{"compound": "tetragonal PbTiO3", "experiment": "formation enthalpy = -286.5 kcal/mol (distorted CaTiO3 type, 298 K)", "method": "PBE+rVV10L", "remark": "doubtful: it relaxed to a cell whose proportions differ from the given one's by over 8%", "enthalpy of formation [eV per atom]": -2.42}
{"compound": "ordered Ta0.75Nb0.25P", "space_group": "P3m1", "method": "r2SCAN", "enthalpy of formation [eV per atom]": -0.18}
{"compound": "BaMgHfZrO6", "space_group": "Pmmm", "method": "PBEsol", "enthalpy of formation [eV per atom]": -2.99}
{"compound": "Ca2ScNbO6", "space_group": "P4/mmm", "method": "MACE-MPA-0 (machine-learned potential)", "enthalpy of formation [eV per atom]": -3.08}